We ran r2SCAN+rVV10 on Cl-substituted SrO-terminated tetragonal SrTiO3(001), initially bare, with 7.4 O per nm² each swapped for 2 Cl (1.21 nm² supercell) (remark: a rebuilt layer, which a real surface needn't reach; from a provisional projection) and found that its mean Cl-Ti ICOHP (added Cl bonded to 3 Sr and 1 Ti, with at least one of those over 0.6 Å above it) is -2.28 eV, its mean Cl-Ti bond order ICOBI (added Cl bonded to 3 Sr and 1 Ti, with at least one of those over 0.6 Å above it) is 0.34, its mean Cl-Sr ICOHP (added Cl bonded to 3 Sr and 1 Ti, with at least one of those over 0.6 Å above it) is -0.69 eV and its mean Cl-Sr bond order ICOBI (added Cl bonded to 3 Sr and 1 Ti, with at least one of those over 0.6 Å above it) is 0.09.